N6 Ti3 W1 in C2/m by r2SCAN -> density 6.21 g/cm³, cohesive energy 6.21 eV/atom, states at Fermi level 0.058 per eV per atom
Ag2 Hf1 O5 V1 in C2/c by r²SCAN+U -> density 7.03 g/cm³, energy above competing phases 33 meV/atom
NiAl5O6(OH)6 in Pmn21 by r²SCAN+U -> density 3.65 g/cm³, energy above competing phases 15 meV/atom
S6 Sb3 Sc1 in Pmn21 by r²SCAN+rVV10 -> density 4.29 g/cm³, energy above competing phases 46 meV/atom, cohesive energy 3.85 eV/atom
NiTiB6N6F6 in P312 by r2SCAN -> density 2.89 g/cm³, energy above competing phases 42 meV/atom, cohesive energy 6.07 eV/atom
Cd4BeO5 in P21/c by r2SCAN -> density 7.53 g/cm³, energy above competing phases 26 meV/atom, cohesive energy 3.80 eV/atom, states at Fermi level 0.01 per eV per atom
Mo1 O7 Y2 in P-1 by r²SCAN+rVV10 -> density 4.83 g/cm³, energy above competing phases 53 meV/atom, cohesive energy 6.35 eV/atom
O8 Os3 Ta1 in Immm by r2SCAN -> density 11.05 g/cm³, energy above competing phases 96 meV/atom, cohesive energy 6.11 eV/atom, states at Fermi level 0.33 per eV per atom
Al2 Fe1 Ta1 in Cm by r2SCAN -> density 8.33 g/cm³, energy above competing phases 99 meV/atom, cohesive energy 5.19 eV/atom, states at Fermi level 0.64 per eV per atom
brownmillerite Sr2Fe2O5 in Ima2 by r²SCAN+U -> density 4.98 g/cm³, energy above competing phases -17 meV/atom
Mn2 O5 Si1 in Pnnm by r²SCAN+U -> density 3.72 g/cm³
Nb4BN2 in Cmcm by r2SCAN -> density 7.97 g/cm³, energy above competing phases 123 meV/atom, cohesive energy 6.88 eV/atom, states at Fermi level 0.45 per eV per atom
Al1 Fe2 Li5 O8 in C2 by r²SCAN+U -> density 3.80 g/cm³, energy above competing phases 20 meV/atom
Pt1 Se4 Y2 in P42/mnm by r²SCAN+rVV10 -> density 6.19 g/cm³, energy above competing phases 55 meV/atom, cohesive energy 5.28 eV/atom
Nb1 Ru1 Te6 W1 in P-62c by r²SCAN+rVV10 -> density 7.39 g/cm³, energy above competing phases 136 meV/atom, cohesive energy 4.32 eV/atom, states at Fermi level 0.20 per eV per atom
Zr2MoO7 in P21 by r²SCAN+rVV10 -> density 4.88 g/cm³, energy above competing phases 144 meV/atom, cohesive energy 6.77 eV/atom
Ag4 Cs1 K1 Se1 Te2 in P4/nmm by r²SCAN+rVV10 -> density 6.16 g/cm³, energy above competing phases 87 meV/atom, cohesive energy 2.95 eV/atom
In1 O3 W1 in P-1 by r2SCAN -> density 8.49 g/cm³, energy above competing phases 12 meV/atom, cohesive energy 5.65 eV/atom
Fe1 Ga1 O3 in P63/mmc by r²SCAN+U -> density 5.49 g/cm³, energy above competing phases 123 meV/atom; vs observed: Fe1 Ga1 O3 (phase not stated): density = 5.53 g/cm³ (Ga(2-x)Fe(x)O3 with x about 1, orthorhombic)
B2 Co1 Mg2 in Pbam by r2SCAN -> density 3.74 g/cm³, cohesive energy 3.96 eV/atom, states at Fermi level 0.189 per eV per atom
In2 O4 Zn3 in P-3m1 by r2SCAN -> density 6.29 g/cm³, energy above competing phases 17 meV/atom, cohesive energy 3.70 eV/atom, states at Fermi level 0.10 per eV per atom
Br1 O6 P2 Pm1 in P-1 by r²SCAN+rVV10 -> density 3.93 g/cm³, energy above competing phases 23 meV/atom
Ag12 Au4 Se1 Te7 in R32 by r2SCAN -> density 8.98 g/cm³, energy above competing phases 1 meV/atom, cohesive energy 2.87 eV/atom
NaTcO(AsO4) in C2/c by r2SCAN -> density 4.66 g/cm³, cohesive energy 4.69 eV/atom
N3 Nd2 Zr3 in P42/m, nonmagnetic calculation by r2SCAN -> density 7.16 g/cm³, states at Fermi level 0.573 per eV per atom
Ag5 Cs1 Ni3 in P4/nmm by r2SCAN -> density 8.13 g/cm³, energy above competing phases 221 meV/atom, cohesive energy 3.00 eV/atom, states at Fermi level 0.57 per eV per atom
As2 Mg1 Se6 Zr1 in P-31m by r²SCAN+rVV10 -> density 5.27 g/cm³, energy above competing phases 168 meV/atom, cohesive energy 3.68 eV/atom
TiMo6Te6 in C2/m by r²SCAN+rVV10 -> density 7.11 g/cm³, energy above competing phases 21 meV/atom, cohesive energy 4.63 eV/atom, states at Fermi level 0.13 per eV per atom
Al2 Mg1 O4 in R3m by r2SCAN -> density 3.47 g/cm³, cohesive energy 5.98 eV/atom; vs observed: Al2 Mg1 O4 (Fd-3m): density = 3.6 g/cm³, cohesive energy = 6.101 eV per atom
Hf11 N12 in R-3m by r2SCAN -> density 12.87 g/cm³, energy above competing phases 67 meV/atom, cohesive energy 7.38 eV/atom, states at Fermi level 0.19 per eV per atom
FrWCl7 in P-1, no spin by r2SCAN -> density 3.90 g/cm³, states at Fermi level 0.391 per eV per atom
F1 Mg1 P1 Sr1 in R-3m by r2SCAN -> density 3.24 g/cm³, energy above competing phases 18 meV/atom, cohesive energy 4.24 eV/atom